We ran rev-vdW-DF2//r2SCAN+rVV10 on the reaction H2O → OH* + H* (dissociative adsorption) on unpassivated Ni(111) surface (0.83 nm² surface cell) (remark: not checked against measurements) and found that its adsorption energy before reaction (negative if bound) is -0.43 eV and its reaction energy (from the separated reactants to the product) is -0.76 eV.

We ran r²SCAN on aluminum at the coherent interface between Ir(111) and Ru(0001) (energetically preferred site, coverage of one solute per 0.77 nm², surface cells matched 1:1, misorientation 0°, Ru in-plane strains 0.5% and 0.5%) (remark: an idealized interface, with no sites tried inside the Ru) and found that its shortest Al-Ir distance from the solute is 2.70 Å, its Bader charge of the Al solute is 2.30 e and its Voronoi volume of the Al solute is 14.2 Å³.

We ran PBEsol on HSE06 geometries on the titanium-aluminum pair (Ti_Hf–Al_Si) in HfO4Si [I4_1/amd, #141] (charge 0, spin 1/2, about Cs symmetry, nucleus: Si with 4 O at 1.61 to 1.64 Å, 3.88 Å from the atom with the most spin) (remark: the isotropic part lacks core polarization) and found that its isotropic ²⁹Si hyperfine coupling a is 0.73 MHz and its axial ²⁹Si hyperfine coupling b (A∥ = a + 2b) is -0.14 MHz.

When the reaction SiHCH3* → SiCH3* + H* on Sc/Si-terminated ScSi(010) (axes c < a < b) is calculated with r2SCAN+rVV10//rev-vdW-DF2 (remark: the same calculation in rev-vdW-DF2 missed its lab check), the activation barrier from the adsorbed reactant is 0.49 eV.

When an In atom (bonded to 5 O; 3.92 Å from the defect) at an O vacancy (charge 0; the missing O was bonded to 4 In; nearest metals In at 2.0 Å, In at 2.0 Å, In at 2.5 Å, In at 2.6 Å and In at 3.3 Å) in indium zinc oxide (amorphous, 2 In per 1 Zn) is calculated with LAK on r2SCAN geometries (remark: such values missed their lab check, which had only other elements; a learned potential made the glass; it may ionize in a larger cell; includes a lasting rearrangement of the glass), the quadrupole coupling C_Q of ¹¹⁵In is -228 MHz.

When the gas-phase ligand-exchange reaction SnHCl + SiH4 → SnH2 + SiH3Cl is calculated with PW6B95-D3(BJ)//ωB97X-D3(BJ) (remark: not checked against measurements), the reaction enthalpy at 298 K is 53.4 kJ/mol.

We ran PBEsol ΔSCF on r2SCAN+rVV10 geometries on a Si atom (in CH3Cl2Si; bonded to C and 2 Cl, and to O of the surface) of reacted SiMeCl3 (split into CH3Cl2Si (on O and Zr) and Cl (on Zr)) on clean (-111)-oriented monoclinic ZrO2 surface (adsorption density 0.75 nm⁻²) (remark: not checked against measurements; other products may be lower) and found that its core-level Si 2p3/2 binding-energy shift (relative to Si bonded to C and 3 Cl in gaseous SiMeCl3) is -1.14 eV.

When the ligand transfer O* + CCl4 → O-CCl3* + Cl*, which hands Cl to a top Y atom (originally bonded to 5 O) on bare bixbyite Y2O3(111) (1.94 nm² cell) is calculated with r2SCAN+rVV10 (remark: not checked against measurements), the adsorption energy before reaction (negative if bound) is -1.01 eV.